DFT results

Task: estimate the EAM (force field) result for tetragonal ZrCoCu₂ (I4/mmm, tetragonal) (remark: doubtful: it relaxed to a cell whose proportions differ from the given one's by over 8%).
Answer: lowest q = 0 optical phonon frequency ν_opt (minus sign if imaginary) 138.4 cm-1